{"compound": "ScRuGe", "space_group": "Pnma", "method": "r2SCAN meta-GGA", "density of states at the Fermi level [per eV per atom]": 0.86}